Computed values

At the r²SCAN level, fergusonite GdNbO4 (T = 300 K) shows a lattice thermal conductivity κL of 4.6 W m-1 K-1, a phonon thermal conductivity of the isotopically pure crystal of 4.7 W m-1 K-1, a lattice thermal conductivity κL for 100 nm grains of 3.5 W m-1 K-1, a thermal diffusivity due to phonons of 1.8 mm²/s, a volumetric heat capacity at constant volume of 2.51 MJ/(m³ K) and a specific-heat-weighted anharmonic phonon linewidth in percent of frequency of 2.4.
According to r²SCAN, monoclinic ordered In0.125Al0.875N in Cm, no. 8 (T = 300 K) has a lattice thermal conductivity κL of 89 W m-1 K-1, a phonon thermal conductivity of the isotopically pure crystal of 90 W m-1 K-1, a lattice thermal conductivity κL for 100 nm grains of 30 W m-1 K-1, a thermal diffusivity due to phonons of 38 mm²/s, a volumetric heat capacity at constant volume of 2.36 MJ/(m³ K) and a specific-heat-weighted anharmonic phonon linewidth in percent of frequency of 0.25.
At the r²SCAN level, tetragonal MgZrPt2Sb2 in I-42d, no. 122 (T = 300 K) shows a phonon thermal conductivity along the a axis of 8.0 W m-1 K-1, a lattice thermal conductivity κl in the b direction of 8.0 W m-1 K-1 and a κL along c of 7.9 W m-1 K-1.
According to r²SCAN, BaRuSbO6 in P312 (at 300 K) has a lattice thermal conductivity κL of 6.4 W m-1 K-1, a phonon thermal conductivity of the isotopically pure crystal of 6.5 W m-1 K-1, a lattice thermal conductivity κL for 100 nm grains of 4.8 W m-1 K-1, a thermal diffusivity due to phonons of 3.2 mm²/s, a volumetric heat capacity at constant volume of 2.03 MJ/(m³ K) and a specific-heat-weighted anharmonic phonon linewidth in percent of frequency of 1.1.